Computed values

a-SiO2 terminated by OH at an areal density of 4.1 nm⁻², band of the Si-O stretch of OH bonded to Si (mixed with the motion of the slab's own bonds; bend of OH bonded to Si; the higher in wavenumber of 2 such; one mode per cell) at the reacting site after the step O-H* + O-Si(nPr)Cl2* → (O)2Si(nPr)Cl* + HCl (earlier: Si(nPr)Cl3 binds at O-H and loses Cl as HCl), supercell cross-section 1.5 nm² by DFT (PBEsol) (remark: not checked against measurements; one small patch, and a learned potential made the glass; the product may have lower forms; rough, from few k-points) → IR band intensity per simulation cell (sum over both field directions parallel to the surface) 400 km/mol